dissociative attachment of an electron to an isolated NbF₅(py) molecule to give NbF₄(py) and an atomic fluorine anion, py: pyridine / ωB97M-V//ωB97X-D3(BJ) (remark: not checked against measurements) / thermochemical reaction threshold ΔE(0 K): 2.01 eV
gas-phase dissociative electron attachment e⁻ + PtCl2(tmeda) → PtCl(tmeda)⁻ (rearranged) + Cl, tmeda: tetramethylethylenediamine / B2GP-PLYP-D3(BJ)//ωB97X-D3(BJ) (remark: not checked against measurements) / thermochemical reaction threshold ΔE(0 K): 2.94 eV
gas-phase dissociative ionization e⁻ + Fe(acac)3 → Fe(acac)2 + acac⁺ (rearranged) + 2 e⁻, acac: acetylacetonato / B2GP-PLYP-D3(BJ)//ωB97X-D3(BJ) (remark: not checked against measurements) / thermochemical reaction threshold ΔE(0 K): 10.55 eV
gas-phase dissociative ionization e⁻ + LaCp2Br → LaCp2 + Br⁺ + 2 e⁻ / B2GP-PLYP-D3(BJ)//ωB97X-D3(BJ) (remark: not checked against measurements) / thermochemical reaction threshold ΔE(0 K): 16.54 eV
gas-phase dissociative ionization e⁻ + YCp2H → YCpH + Cp⁺ + 2 e⁻ / B2GP-PLYP-D3(BJ)//ωB97X-D3(BJ) (remark: not checked against measurements) / thermochemical reaction threshold ΔE(0 K): 12.96 eV
gas-phase ion-pair formation e⁻ + SnMe(NMe2)2 → SnMe(NMe2)⁻ + NMe2⁺ (rearranged) + e⁻ / ωB97M-V//ωB97X-D3(BJ) (remark: not checked against measurements) / thermochemical reaction threshold ΔE(0 K): 6.33 eV
gas-phase dissociative electron attachment e⁻ + IrCp(NH3) → Ir(NH3) + Cp⁻ / CCSD(T)//ωB97X-D3(BJ) (remark: not checked against measurements) / thermochemical reaction threshold ΔE(0 K): 1.80 eV
the gas-phase ion-pair formation e⁻ + MnCp(CO)2(NCMe) → MnCp(CO)2⁻ + MeCN⁺ + e⁻, NCMe: acetonitrile / ωB97M-V//ωB97X-D3(BJ) (remark: not checked against measurements; the double hybrid and the other functionals disagree) / thermochemical reaction threshold ΔE(0 K): 11.71 eV
gas-phase dissociative ionization e⁻ + LaCl3(NMe3) → LaCl3⁺ + NMe3 + 2 e⁻ / B2GP-PLYP-D3(BJ)//ωB97X-D3(BJ) (remark: not checked against measurements) / thermochemical reaction threshold ΔE(0 K): 11.76 eV
gas-phase dissociative electron attachment e⁻ + YH(NEtMe)2 → Y(NEtMe)2⁻ + H / ωB97M-V//ωB97X-D3(BJ) (remark: not checked against measurements) / thermochemical reaction threshold ΔE(0 K): 2.43 eV
the gas-phase dissociative ionization e⁻ + AlBr3(py) → AlBr3⁺ + pyridine + 2 e⁻, py: pyridine / CCSD(T)//ωB97X-D3(BJ) (remark: not checked against measurements) / thermochemical reaction threshold ΔE(0 K): 12.30 eV
gas-phase dissociative electron attachment e⁻ + SiMe3(tBu) → SiMe2(tBu) + CH3⁻ / CCSD(T)//ωB97X-D3(BJ) (remark: not checked against measurements) / thermochemical reaction threshold ΔE(0 K): 3.88 eV
gas-phase ion-pair formation e⁻ + MoCl2(NMe2) → MoCl2⁻ + NMe2⁺ (rearranged) + e⁻ / r²SCAN-D4//ωB97X-D3(BJ) (remark: not checked against measurements) / thermochemical reaction threshold ΔE(0 K): 6.94 eV
the gas-phase ion-pair formation e⁻ + YH(OiPr)2 → Y(OiPr)2⁺ + H⁻ + e⁻ / ωB97M-V//ωB97X-D3(BJ) (remark: not checked against measurements) / thermochemical reaction threshold ΔE(0 K): 7.55 eV
the gas-phase dissociative ionization e⁻ + Cu(OH)(iPr-amd) → Cu(OH) + iPr-amd⁺ (rearranged) + 2 e⁻, iPr-amd: N,N'-diisopropylacetamidinato / ωB97M-V//ωB97X-D3(BJ) (remark: not checked against measurements) / thermochemical reaction threshold ΔE(0 K): 8.27 eV
gas-phase dissociative ionization e⁻ + ZrH(iPr)3 → Zr(iPr)3 + H⁺ + 2 e⁻ / r²SCAN-D4//ωB97X-D3(BJ) (remark: not checked against measurements) / thermochemical reaction threshold ΔE(0 K): 16.78 eV